vacancy on an O site in a stack of (010)-oriented monoclinic HfO2 between Mo(110) electrodes, enriched by 5.6 O atoms per square nanometre, in m-HfO2, 4.7 Å from the outermost atomic plane of the electrode at interface 2, coordinated by 3 Hf, 9.4×10¹³ cm⁻² by r2SCAN (remark: one site in one model) -> defect charge q for the Fermi level at that of the electrode 1 e, change in the electrode's Bader electron count caused by the defect 0.38, minimum Hf-Hf distance across the vacant site 3.42 angstrom